Simulation summary

rev-vdW-DF2 gives the reaction SiH3SiH2SiH2* → SiH2SiH2* + SiH3* on Mo/Si-terminated tetragonal MoSi2(110) a length of the breaking Si-Si bond at the TS of 2.69 Å, a magnitude of the imaginary frequency at the transition state in the rigid-slab approximation of 133 cm-1, a net QTAIM charge on the adsorbate in the transition state of -0.59 e and a ZPE(TS) − ZPE(reactant state) of 0.00 eV.